DFT results

Crystal & Space group & Method & Result & experiment \\
\hline
3R-NbS2 & #160 & r²SCAN+D3(BJ) & crystal density 4.472 g/cc; average nearest-neighbour interatomic distance 2.472 Å; mean interatomic distance between sulfur and its 4 nearest neighbouring atoms 2.631 Å & density 4.4 g/cm³ (rhombohedral, 298 K) \\
tetragonal MoIrPt8 & #83 & DFT (r2SCAN) & crystal density 20.31 g/cc; average nearest-neighbour interatomic distance 2.738 Å; lattice parameter a 6.215 Å; c 3.914 Å; mean interatomic distance between iridium and its 12 nearest neighbouring atoms 2.787 Å; mean interatomic distance between molybdenum and its 12 nearest neighbouring atoms 2.745 Å & - \\
Ca3SiS & Imma & hybrid DFT (HSE06) & crystal density 2.106 g/cc; average nearest-neighbour interatomic distance 2.777 Å; lattice parameter a 7.271 Å; unit cell dimension b 10.77 Å; c 7.266 Å; mean interatomic distance between sulfur and its 6 nearest neighbouring atoms 2.751 Å & - \\
monoclinic K3La2TbS6 & #12 & DFT-PBEsol & crystal density 3.796 g/cc; average nearest-neighbour interatomic distance 2.885 Å; lattice parameter a 7.219 Å; unit cell dimension b 12.50 Å; c 7.625 Å; conventional unit-cell parameter β 108.4 ° & - \\
monoclinic MgZn2CdTeSSe2 & #6 & hybrid DFT (HSE06) & crystal density 4.678 g/cc; average nearest-neighbour interatomic distance 2.490 Å; lattice parameter a 7.259 Å; unit cell dimension b 4.202 Å; c 7.256 Å; conventional unit-cell parameter β 110.2 ° & - \\
Sn5GeSi3C & Cm & DFT (r2SCAN) & crystal density 5.082 g/cc; average nearest-neighbour interatomic distance 2.399 Å; lattice parameter a 21.48 Å; unit cell dimension b 4.125 Å; c 5.839 Å; conventional unit-cell parameter β 105.6 ° & - \\
orthorhombic La3Y3Zn3AlSn2 & #44 & DFT (r2SCAN) & crystal density 6.029 g/cc; average nearest-neighbour interatomic distance 3.193 Å; lattice parameter a 5.295 Å; unit cell dimension b 15.87 Å; c 7.497 Å; ⟨d_NN⟩ (Sn site, 8-fold coordination) 3.258 Å & - \\
Nb3MoV8 & P-4m2 & DFT (r2SCAN) & crystal density 7.291 g/cc; average nearest-neighbour interatomic distance 2.635 Å; lattice parameter a 5.009 Å; c 7.101 Å; mean interatomic distance between niobium and its 16 nearest neighbouring atoms 2.975 Å; mean interatomic distance between molybdenum and its 16 nearest neighbouring atoms 2.963 Å & - \\
P2O & Pnma & r²SCAN+D3(BJ) & crystal density 2.910 g/cc; average nearest-neighbour interatomic distance 1.842 Å; lattice parameter a 4.572 Å; unit cell dimension b 6.426 Å; c 6.056 Å; average distance from the P site to the atoms in its nearest-neighbour shell 1.844 Å & - \\
BaAgN2 & P4/mmm & DFT (r2SCAN) & crystal density 6.497 g/cc; average nearest-neighbour interatomic distance 2.291 Å; lattice parameter a 4.181 Å; c 3.994 Å; ⟨d_NN⟩ (N site, 2-fold coordination) 2.091 Å & - \\
trigonal ordered GeTe1.75Se0.25 & #156 & DFT-PBEsol & crystal density 6.721 g/cc; average nearest-neighbour interatomic distance 2.795 Å; lattice parameter a 8.102 Å; c 5.488 Å; mean interatomic distance between tellurium and its 6 nearest neighbouring atoms 3.046 Å; mean interatomic distance between selenium and its 6 nearest neighbouring atoms 2.976 Å & - \\
Sn5GeSi4C2 & Cm & DFT (r2SCAN) & crystal density 5.091 g/cc; average nearest-neighbour interatomic distance 2.178 Å; lattice parameter a 6.871 Å; unit cell dimension b 11.77 Å; c 6.869 Å; conventional unit-cell parameter β 109.5 ° & - \\